Computed values

HSE06 on r2SCAN+rVV10 geometries run on tetragonal (P42/nmc) ZrO2 with Be on 3.12% of the cation sites and compensating vacancies on 1.56% of the O sites, clamped to the polar phase's (111) plane at +2% biaxial strain, in its own lowest orientation, one quasi-random Zr31BeO63 cell (remark: not checked against measurements; the tetragonal cell is distorted, and is tetragonal only on average) finished: theoretical electronic band gap (counting any defect levels) = 5.55 eV
DFT-LDA run on zinc blende ZnO with uncompensated vacancies on 2.08% of the O sites, fully relaxed Zn₄₈O₄₇ supercell (remark: the same calculation in HSE06 missed its lab check) finished: theoretical electronic band gap (counting any defect levels) = 1.24 eV
HSE06 on r2SCAN+rVV10 geometries run on polar orthorhombic (Pca21) ZrO2 with Ce on 18.8% of the cation sites, stress-free, one quasi-random Zr26Ce6O64 cell, uniform polarization reversal through the tetragonal structure finished: theoretical electronic band gap (at the transition state) = 3.86 eV
HSE06 on r2SCAN+rVV10 geometries run on rutile TiO₂, (101) epilayer at 50% of the lattice-matching strain for WO₂, SG P1 (remark: not checked against measurements; its symmetry isn't settled) finished: theoretical electronic band gap = 3.49 eV
HSE06 on r2SCAN+rVV10 geometries run on Hf₀.₅Zr₀.₅O₂ + 6.25 at.% Al (cation basis), orthorhombic Pbca, antipolar, with 1.56% of O sites empty to balance the dopant charge, epitaxially strained to the (111) plane of the polar phase at +1% biaxial strain, in its own lowest-energy orientation, single Hf₁₅Zr₁₅Al₂O₆₃ SQS (remark: not checked against measurements) finished: theoretical electronic band gap (counting any defect levels) = 5.39 eV
HSE06 hybrid DFT run on wurtzite ZnO with Cd on 16.7% of the cation sites, stress-free, one quasi-random Zn40Cd8O48 cell (remark: this method missed its lab check) finished: theoretical electronic band gap (counting any defect levels) = 2.15 eV
HSE06 on r2SCAN+rVV10 geometries run on wurtzite-structure AlN with 16.7% of its cation sites occupied by Sc, (0001) film, -1% biaxial strain, one Al₄₀Sc₈N₄₈ SQS, lowest-barrier unconstrained switching path found, 48 f.u. finished: theoretical electronic band gap (at the transition state) = 4.83 eV
DFT-LDA run on monoclinic P21/c HfO₂ with 6.25% Si substitution on the cation sublattice and 1.56% uncompensated vacancies on the O sublattice, fully relaxed, single Hf₃₀Si₂O₆₃ SQS (remark: not checked against measurements) finished: theoretical electronic band gap (counting any defect levels) = 2.66 eV
HSE06 on r2SCAN+rVV10 geometries run on zinc blende ZnO with Be on 41.7% of the cation sites, stress-free, one quasi-random Zn28Be20O48 cell (remark: this method missed its lab check) finished: theoretical electronic band gap (counting any defect levels) = 3.93 eV
DFT-LDA run on polar orthorhombic (Pca21) Hf0.5Zr0.5O2 with Sb on 12.5% of the cation sites and compensating vacancies on 3.12% of the O sites, stress-free, one quasi-random Hf14Zr14Sb4O62 cell (remark: not checked against measurements) finished: theoretical electronic band gap (counting any defect levels) = 2.22 eV
HSE06 hybrid DFT run on wurtzite AlN with 25% Sc on the cation sublattice, the Sc atoms occupying only every other basal plane, fully relaxed Al₃₆Sc₁₂N₄₈ supercell (remark: this method missed its lab check) finished: theoretical electronic band gap (counting any defect levels) = 4.89 eV
HSE06 on r2SCAN+rVV10 geometries run on wurtzite GaN alloyed with Zn and Zr at 12.5% and 12.5% of the cation sites, respectively, fully relaxed, single Ga₃₆Zn₆Zr₆N₄₈ SQS (remark: this method missed its lab check) finished: theoretical electronic band gap (counting any defect levels) = 2.59 eV
HSE06 on r2SCAN+rVV10 geometries run on wurtzite-structure AlN with 8.33% of its cation sites occupied by La, (0001) film, +3% biaxial strain, one Al₄₄La₄N₄₈ SQS, lowest-barrier unconstrained switching path found, 48 f.u. finished: theoretical electronic band gap (at the transition state) = 3.99 eV
DFT-LDA run on layered hexagonal (held flat) GaN with Dy on 33.3% of the cation sites, stress-free, one quasi-random Ga32Dy16N48 cell (remark: the same calculation in HSE06 missed its lab check; 4f levels left out) finished: theoretical electronic band gap (counting any defect levels) = 1.23 eV
HSE06 on r2SCAN+rVV10 geometries run on La,Sc-codoped polar orthorhombic (Pca2_1) HfO₂ with La on 6.25% and Sc on 6.25% of the cation sites and compensating vacancies on 3.12% of the O sites, zero stress, single Hf₂₈La₂Sc₂O₆₂ SQS, homogeneous polarization switching via the tetragonal phase (remark: the tetragonal structure is no minimum here, so the path may pass by others) finished: theoretical electronic band gap (at the transition state) = 5.21 eV
r2SCAN+rVV10 run on (213̄0)-plane 180° domain wall of wz-MgSe, kinked IDB*, kink spacing 2½ cells, migrating by kink motion, -3% biaxial strain perpendicular to the polar axis (remark: not checked against measurements; small changes of the gap are unreliable) finished: theoretical electronic band gap (of a single domain, on the supercell's k-mesh) = 3.36 eV, theoretical electronic band gap (with the walls, on the supercell's k-mesh) = 3.41 eV, upward shift of the valence band top from its single-domain position = -0.01 eV, conduction band minimum relative to that of a single domain = 0.04 eV
DFT (PBEsol) run on anatase cell of 16 TiO₂ units with 2 Sc and 1 Mo occupying Ti positions, stress-free P4̄m2 cell, most stable atomic arrangement found (remark: not checked against measurements) finished: theoretical electronic band gap = 2.14 eV
DFT (PBEsol) run on Hf₀.₅Zr₀.₅O₂ + 6.25 at.% Ce (cation basis), orthorhombic Pbca, antipolar, epitaxially strained to the (111) plane of the polar phase at +1% biaxial strain, in its own lowest-energy orientation, single Hf₁₅Zr₁₅Ce₂O₆₄ SQS (remark: not checked against measurements) finished: theoretical electronic band gap (counting any defect levels) = 2.15 eV
HSE06 hybrid DFT run on wurtzite AlN alloyed with B and Y at 8.33% and 8.33% of the cation sites, respectively, fully relaxed, single Al₄₀B₄Y₄N₄₈ SQS (remark: this method missed its lab check) finished: theoretical electronic band gap (counting any defect levels) = 4.74 eV
DFT-LDA run on polar Pca2₁ HfO₂ containing Ca on 3.12% of cation sites together with compensating O-site vacancies on 1.56% of O sites, epitaxially strained to the (001) plane of the polar phase at +2% biaxial strain, in its own lowest-energy orientation, single Hf₃₁CaO₆₃ SQS (remark: not checked against measurements) finished: theoretical electronic band gap (counting any defect levels) = 3.64 eV
HSE06 on r2SCAN+rVV10 geometries run on non-polar orthorhombic (Pbcn) HfO2 with Y on 6.25% of the cation sites, Sc on 6.25% of the cation sites and compensating vacancies on 3.12% of the O sites, stress-free, one quasi-random Hf28Y2Sc2O62 cell (remark: not checked against measurements) finished: theoretical electronic band gap (counting any defect levels) = 5.59 eV
HSE06 hybrid DFT run on tetragonal (P42/nmc) Hf0.5Zr0.5O2 with S on 6.25% of the anion sites, fully relaxed, single Hf₁₆Zr₁₆O₆₀S₄ SQS (remark: not checked against measurements; the tetragonal cell is distorted, and is tetragonal only on average) finished: theoretical electronic band gap (counting any defect levels) = 3.60 eV
DFT (PBEsol) run on wurtzite-structure AlN with 25% of its cation sites occupied by Gd, fully relaxed, single Al₃₆Gd₁₂N₄₈ SQS (remark: the same calculation in HSE06 missed its lab check; 4f levels left out) finished: theoretical electronic band gap (counting any defect levels) = 2.69 eV
HSE06 on r2SCAN+rVV10 geometries run on wurtzite ZnO with Mg on 16.7% of the cation sites, (0001) film at +1% biaxial strain, one quasi-random Zn40Mg8O48 cell (remark: this method missed its lab check) finished: theoretical electronic band gap (counting any defect levels) = 2.96 eV